First-principles data

Formula & Space group & Case & Theory & Result \\
\hline
Pd2AuAg & C2/m, #12 & under 10 GPa pressure & PBE & first-shell Pd bond distance (max.) 2.807 Å; volume change -5.835 % \\
ordered Mg2Sn0.5Si0.5O4 & F-43m, #216 & -1.6% (001) biaxial strain & PBEsol & E_strain 4.563 meV atom⁻¹; ⟨σ∥⟩ (tension positive) -4.293 GPa \\